Relaxed structures from a DFT study of these cases:
- the Ni-N pair (Ni on Cu's site and interstitial N) in Cu (Fm-3m); 108-site supercell
- Ni on Cu's site in Cu (Fm-3m); 108-site supercell
- interstitial N in Cu (Fm-3m); 108-site supercell

They can include metastable forms, forms that only their symmetry keeps from distorting, and reference structures, such as a clean host or a free molecule. Many lattices were held, and may come from another functional. Learned potentials proposed many of the starting structures, and made any amorphous part.

A supercell with Ni in place of Cu and interstitial N (107 Cu, 1 N and 1 Ni atoms), relaxed in r2SCAN:
109
Lattice="0 0 10.7158 10.7158 0 0 0 10.7158 0" pbc="T T T"
N 7.144 0 1.705
Cu 1.786 0 1.785
Cu 5.228 0 1.785
Cu 9.06 0 1.785
Cu 0.026 1.808 1.786
Cu 3.546 1.808 1.786
Cu 7.144 1.916 1.785
Cu 1.786 3.582 1.786
Cu 5.336 3.598 1.786
Cu 8.952 3.598 1.786
Cu 0.011 5.358 1.786
Cu 3.561 5.358 1.786
Cu 7.144 5.358 1.785
Cu 1.786 7.133 1.786
Cu 5.336 7.118 1.786
Cu 8.952 7.118 1.786
Cu 7.144 8.8 1.785
Cu 0.026 8.908 1.786
Cu 3.546 8.908 1.786
Cu 0.023 0 3.589
Cu 3.549 0 3.589
Cu 1.786 1.799 3.588
Cu 5.332 1.812 3.594
Cu 8.956 1.812 3.594
Cu 0.01 3.582 3.58
Cu 3.562 3.582 3.58
Cu 7.144 3.595 3.589
Cu 1.786 5.358 3.579
Cu 5.344 5.358 3.588
Cu 8.943 5.358 3.588
Cu 0.01 7.134 3.58
Cu 3.562 7.134 3.58
Cu 7.144 7.121 3.589
Cu 1.786 8.916 3.588
Cu 5.332 8.904 3.594
Cu 8.956 8.904 3.594
Cu 7.144 0 3.66
Cu 1.786 0 5.366
Cu 5.343 0 5.371
Cu 8.944 0 5.371
Cu 0.007 1.792 5.368
Cu 3.565 1.792 5.368
Cu 7.144 1.8 5.371
Cu 1.786 3.579 5.366
Cu 5.352 3.579 5.368
Cu 8.936 3.579 5.368
Cu 0.007 5.358 5.366
Cu 3.565 5.358 5.366
Cu 7.144 5.358 5.366
Cu 1.786 7.137 5.366
Cu 5.352 7.137 5.368
Cu 8.936 7.137 5.368
Cu 0.007 8.924 5.368
Cu 3.565 8.924 5.368
Cu 7.144 8.915 5.371
Cu 0.006 0 7.142
Cu 3.566 0 7.142
Cu 7.144 0 7.148
Cu 1.786 1.792 7.142
Cu 5.349 1.795 7.145
Cu 8.939 1.795 7.145
Cu 0.006 3.577 7.143
Cu 3.566 3.577 7.143
Cu 7.144 3.578 7.142
Cu 1.786 5.358 7.144
Cu 5.352 5.358 7.142
Cu 8.935 5.358 7.142
Cu 0.006 7.138 7.143
Cu 3.566 7.138 7.143
Cu 7.144 7.138 7.142
Cu 1.786 8.924 7.142
Cu 5.349 8.921 7.145
Cu 8.939 8.921 7.145
Cu 1.786 0 8.916
Cu 5.346 0 8.914
Cu 8.941 0 8.914
Cu 0.009 1.791 8.918
Cu 3.563 1.791 8.918
Cu 7.144 1.797 8.914
Cu 1.786 3.578 8.921
Cu 5.353 3.581 8.918
Cu 8.935 3.581 8.918
Cu 0.006 5.358 8.921
Cu 3.565 5.358 8.921
Cu 7.144 5.358 8.916
Cu 1.786 7.137 8.921
Cu 5.353 7.135 8.918
Cu 8.935 7.135 8.918
Cu 0.009 8.925 8.918
Cu 3.563 8.925 8.918
Cu 7.144 8.918 8.914
Ni 7.144 0 10.619
Cu 0.025 0 10.694
Cu 3.547 0 10.694
Cu 1.786 1.799 10.701
Cu 5.336 1.807 10.689
Cu 8.951 1.807 10.689
Cu 0.007 3.579 10.707
Cu 3.565 3.579 10.707
Cu 7.144 3.597 10.694
Cu 1.786 5.358 10.707
Cu 5.345 5.358 10.701
Cu 8.943 5.358 10.701
Cu 0.007 7.137 10.707
Cu 3.565 7.137 10.707
Cu 7.144 7.119 10.694
Cu 1.786 8.917 10.701
Cu 5.336 8.908 10.689
Cu 8.951 8.908 10.689

A supercell with Ni in place of Cu and interstitial N (107 Cu, 1 N and 1 Ni atoms), relaxed in r2SCAN:
109
Lattice="0 0 10.7158 10.7158 0 0 0 10.7158 0" pbc="T T T"
Cu 1.81 0.021 1.786
Cu 5.339 0.022 1.777
Cu 8.923 0.128 1.779
Cu 0.02 1.81 1.785
Cu 3.572 1.796 1.784
Cu 7.122 1.805 1.777
Cu 1.796 3.571 1.786
Cu 5.348 3.572 1.784
Cu 8.929 3.571 1.785
Cu 0.021 5.333 1.787
Cu 3.572 5.347 1.786
Cu 7.123 5.334 1.786
Cu 8.93 7.015 1.786
Cu 1.811 7.123 1.787
Cu 5.334 7.124 1.785
Cu 0.128 8.93 1.786
Cu 3.573 8.931 1.785
Cu 7.016 8.937 1.779
N 8.929 8.931 1.785
Cu 0.024 0.026 3.596
Cu 3.574 0.014 3.583
Cu 7.118 0.026 3.597
Cu 1.796 1.795 3.579
Cu 5.349 1.795 3.577
Cu 8.929 1.81 3.592
Cu 0.014 3.57 3.586
Cu 3.573 3.571 3.577
Cu 7.13 3.569 3.583
Cu 1.797 5.347 3.58
Cu 5.349 5.348 3.579
Cu 8.931 5.333 3.593
Cu 0.027 7.117 3.599
Cu 3.573 7.13 3.586
Cu 7.118 7.12 3.596
Cu 1.811 8.929 3.593
Cu 5.334 8.931 3.592
Cu 8.93 8.93 3.7
Cu 1.795 0.007 5.367
Cu 5.348 0.008 5.367
Cu 8.93 0.021 5.382
Cu 0.007 1.795 5.368
Cu 3.572 1.794 5.365
Cu 7.136 1.796 5.367
Cu 1.794 3.571 5.366
Cu 5.35 3.572 5.365
Cu 8.93 3.571 5.368
Cu 0.008 5.347 5.369
Cu 3.573 5.35 5.366
Cu 7.137 5.349 5.367
Cu 1.797 7.136 5.369
Cu 5.349 7.137 5.368
Cu 8.931 7.123 5.383
Cu 0.021 8.929 5.383
Cu 3.572 8.93 5.368
Cu 7.123 8.93 5.382
Cu 0.011 0.014 7.146
Cu 3.573 0.007 7.145
Cu 7.129 0.015 7.143
Cu 1.793 1.794 7.144
Cu 5.35 1.794 7.142
Cu 8.928 1.796 7.144
Cu 0.005 3.571 7.145
Cu 3.572 3.572 7.144
Cu 7.137 3.571 7.145
Cu 1.794 5.35 7.145
Cu 8.93 5.347 7.144
Cu 5.35 5.351 7.144
Cu 0.014 7.13 7.145
Cu 3.573 7.139 7.145
Cu 7.13 7.133 7.146
Cu 1.796 8.93 7.144
Cu 5.348 8.932 7.144
Cu 8.929 8.931 7.145
Cu 1.795 0.008 8.92
Cu 5.354 0.009 8.926
Cu 8.921 0.022 8.911
Cu 0.005 1.795 8.921
Cu 3.57 1.794 8.922
Cu 7.134 1.79 8.926
Cu 1.793 3.572 8.922
Cu 5.35 3.574 8.922
Cu 8.928 3.572 8.92
Cu 0.007 5.348 8.921
Cu 7.136 5.349 8.92
Cu 3.572 5.351 8.922
Cu 1.796 7.137 8.921
Cu 5.349 7.139 8.921
Cu 8.929 7.124 8.906
Cu 0.02 8.931 8.906
Cu 3.572 8.932 8.92
Cu 7.122 8.939 8.911
Cu 8.923 8.937 10.588
Cu 0.025 0.026 10.689
Cu 3.571 0.015 10.701
Ni 7.114 0.03 10.686
Cu 1.795 1.796 10.708
Cu 5.354 1.79 10.706
Cu 8.921 1.805 10.694
Cu 0.011 3.569 10.702
Cu 3.573 3.571 10.709
Cu 7.129 3.573 10.701
Cu 1.795 5.349 10.709
Cu 5.348 5.349 10.708
Cu 8.93 5.334 10.695
Cu 0.024 7.12 10.69
Cu 3.574 7.133 10.702
Cu 7.118 7.119 10.689
Cu 1.81 8.93 10.695
Cu 5.339 8.939 10.694

A supercell with Ni in place of Cu and interstitial N (107 Cu, 1 N and 1 Ni atoms), relaxed in r2SCAN:
109
Lattice="0 0 10.7158 10.7158 0 0 0 10.7158 0" pbc="T T T"
Ni 7.182 0 0.017
Cu 10.693 0 0.02
Cu 1.76 1.811 0.028
Cu 5.392 1.805 0.026
Cu 8.926 1.794 0.013
Cu 3.573 3.596 0.023
Cu 7.155 3.583 0.008
Cu 10.704 3.581 0.008
Cu 1.771 5.358 0.015
Cu 5.371 5.358 0.015
Cu 8.931 5.358 0.006
Cu 3.573 7.12 0.023
Cu 7.155 7.133 0.008
Cu 10.704 7.135 0.008
Cu 1.76 8.905 0.028
Cu 5.392 8.911 0.026
Cu 8.926 8.922 0.013
Cu 3.571 0 0.128
Cu 1.764 0 1.812
Cu 5.39 0 1.796
Cu 8.928 0 1.792
Cu 3.572 1.806 1.81
Cu 7.158 1.786 1.786
Cu 10.705 1.793 1.797
Cu 1.776 3.582 1.798
Cu 5.366 3.581 1.794
Cu 8.93 3.579 1.794
Cu 3.57 5.358 1.798
Cu 7.152 5.358 1.794
Cu 10.707 5.358 1.797
Cu 1.776 7.134 1.798
Cu 5.366 7.135 1.794
Cu 8.93 7.137 1.794
Cu 3.572 8.91 1.81
Cu 7.158 8.93 1.786
Cu 10.705 8.923 1.797
Cu 3.576 0 3.566
Cu 7.156 0 3.567
Cu 10.704 0 3.574
Cu 1.771 1.799 3.573
Cu 5.374 1.799 3.565
Cu 8.929 1.792 3.572
Cu 3.572 3.581 3.572
Cu 7.151 3.578 3.569
Cu 10.708 3.579 3.575
Cu 1.779 5.358 3.575
Cu 5.363 5.358 3.571
Cu 8.93 5.358 3.574
Cu 3.572 7.134 3.572
Cu 7.151 7.138 3.569
Cu 10.708 7.137 3.575
Cu 1.771 8.917 3.573
Cu 5.374 8.917 3.565
Cu 8.929 8.924 3.572
Cu 1.769 0 5.334
Cu 5.382 0 5.329
Cu 8.926 0 5.348
Cu 3.575 1.806 5.331
Cu 7.152 1.793 5.347
Cu 1.78 3.58 5.349
Cu 5.365 3.581 5.347
Cu 3.572 5.358 5.348
Cu 1.78 7.136 5.349
Cu 5.365 7.135 5.347
Cu 3.575 8.91 5.331
Cu 7.152 8.923 5.347
Cu 10.705 1.792 5.35
Cu 8.928 3.579 5.351
Cu 7.15 5.358 5.35
Cu 10.708 5.358 5.352
Cu 8.928 7.137 5.351
Cu 10.705 8.923 5.35
Cu 3.582 0 7.014
Cu 7.165 0 7.127
Cu 10.689 0 7.122
Cu 1.763 1.811 7.117
Cu 5.385 1.81 7.12
Cu 8.927 1.799 7.131
Cu 3.573 3.596 7.124
Cu 7.152 3.58 7.139
Cu 10.706 3.581 7.136
Cu 1.773 5.358 7.13
Cu 5.371 5.358 7.13
Cu 8.929 5.358 7.137
Cu 3.573 7.12 7.124
Cu 7.152 7.136 7.139
Cu 10.706 7.135 7.136
Cu 1.763 8.905 7.117
Cu 5.385 8.905 7.12
Cu 8.927 8.916 7.131
Cu 1.656 0 8.927
N 3.571 0 8.928
Cu 8.929 0 8.934
Cu 7.17 1.8 8.938
Cu 10.692 1.807 8.929
Cu 3.57 1.915 8.932
Cu 1.764 3.597 8.93
Cu 5.379 3.596 8.932
Cu 8.929 3.582 8.93
Cu 3.572 5.358 8.931
Cu 7.154 5.358 8.93
Cu 10.704 5.358 8.929
Cu 1.764 7.119 8.93
Cu 5.379 7.12 8.932
Cu 8.929 7.134 8.93
Cu 3.57 8.8 8.932
Cu 7.17 8.916 8.938
Cu 10.692 8.909 8.929
Cu 5.488 0 8.953
